First-principles data

Si(110), with one H on each top Si atom, etch step (*Si)(*SiH)2SiH + NF2(g) → (*Si)(*SiH)2Si• + NHF2(g) (NF2• taking H), 1.25 nm² cell / r²SCAN+rVV10 / N-H distance at the transition state (a bond that the reaction forms): 1.37 Å / silicon–hydrogen separation in the transition state for the bond that breaks: 1.70 angstrom / TS imaginary frequency (lower bound): 1290 1/cm
(10-10)-oriented GaN with one Ga–OH bond per surface Ga and one N–H bond per surface N, etch step *NH + HF(g) → F (on 1 Ga) + *NH-H (HF splitting its H-F bond), 0.99 nm² surface cell / r²SCAN+rVV10 / N-H distance at the transition state (a bond that the reaction forms): 1.18 Å / fluorine–hydrogen separation in the transition state for the bond that breaks: 1.24 angstrom / TS imaginary frequency (lower bound): 354 1/cm